DFT results

Task: estimate the HSE06 result for a (100)-oriented film of Ga2Pt2Ba (≈9-Å-thick layer).
Answer: electron work function 3.36 eV

Q: What does HSE06 give for the v_As⁰ defect (site 1 of 3) in Al6GaP4As3 (R3m, no. 160) (42 atoms/cell) (remark: doubtful)?
A: The calculated widest gap in the density of states around EF is 0.970 eV and the total magnetic moment per cell is 1 μB.

Q: What does TM give for Nb3Te (Pm-3n, no. 223)?
A: The near-Fermi-level density of states (DOS, window half-width ≈ 0.4 eV) is 0.516 states/eV per atom.

Task: estimate the TASK result for the (11-20) facet of Al2In3Sb5 (R3m, no. 160) (6.8 Å thick film).
Answer: E_vac − E_VBM 4.91 eV

Q: What does r2SCAN give for Y5LaAs6 (C2/m, no. 12)?
A: The average distance from As to its 6 nearest neighbors is 2.946 Å.

Task: estimate the HSE06 result for the (010) facet of BiGa2In6 (C2/m, no. 12) (4.7 Å thick film).
Answer: calculated electronic band gap 0.00 eV

Task: estimate the r2SCAN result for the (010) surface of Fe2CoNi3 (Cmmm) (15.7 Å film).
Answer: net magnetic moment μ 1.67 μB per atom

Task: estimate the r2SCAN result for the Ga_Mg defect in periclase (magnesium monoxide) (3.7% Ga substitution).
Answer: a-axis length 4.212 Å, average distance from the dopant site to its 6 nearest neighbors 2.183 Å and relative change in volume per atom 1.235 %

Task: estimate the r2SCAN+SOC result for AlIn5P2As4 (P3m1, no. 156).
Answer: calculated widest gap in the density of states around EF 0.455 eV and calculated energy gap between occupied and unoccupied states 0.455 eV

Q: What does r2SCAN give for AlCr2V3 (P4/mmm, no. 123)?
A: The near-Fermi-level density of states (DOS, window half-width ≈ 0.4 eV) is 0.809 states/eV per atom.

Task: estimate the HISS result for Pb substituting for Ti (site 3 of 3) in Hf2Ti5N7 (R-3m) (6.67% Pb) (remark: doubtful: the cell isn't fully relaxed).
Answer: near-Fermi-level density of states (DOS, window half-width ≈ 0.4 eV) 0.220 states/eV per atom

Task: estimate the rev-vdW-DF2 result for the Ti_Bi defect (next to 3 S and 3 Te) in Bi2S2Te (R3m, no. 160) (1 in every 14 substituted) (remark: doubtful).
Answer: total magnetic moment per cell 0.499 μB and largest local spin magnetic moment μ_spin 0.416 μB

Q: What does rev-vdW-DF2 give for the Ir_Te defect in paratellurite (tellurium(IV) oxide) (1 in every 8 substituted) (remark: doubtful: it includes the strain energy of another functional's geometry)?
A: The ΔE_sub is 2.70 eV.

Task: estimate the BEEF-vdW result for ZnPt3V2 (P4/mmm, no. 123).
Answer: near-Fermi-level density of states (DOS, window half-width ≈ 0.2 eV) 0.631 states/eV per atom

Q: What does r2SCAN+D3(BJ) give for a nanosheet of NbS2F2 (P-1, no. 2) (2-layer)?
A: The E_vac − E_CBM is 3.81 eV.

Q: What does MVS give for a (010)-oriented film of osmium ditelluride (t ≈ 13 Å, outermost Te atoms replaced with Se)?
A: The calculated electronic band gap is 0.63 eV.